Calculations on a Zn atom (neighbours O at 1.82, 1.89 and 2.06 Å; nearest metal Ga at 2.97 Å; 1.95 Å from the defect) at an O vacancy (charge +2; the missing O was bonded to 1 In, 1 Ga and 2 Zn; nearest metals Zn at 2.0 Å, Ga at 2.1 Å, Zn at 2.1 Å, In at 2.9 Å and Zn at 3.1 Å) in amorphous InGaZnO4 of low density (4.75 g/cm³) with HSE06 ΔSCF on r2SCAN geometries (remark: not checked against measurements; a learned potential made the glass; without the cell's charged background, about 0.2 eV higher per unit of positive charge) yield a XPS chemical shift ΔEb of the Zn 2p level relative to its mean in the defect-free film of 1.38 eV.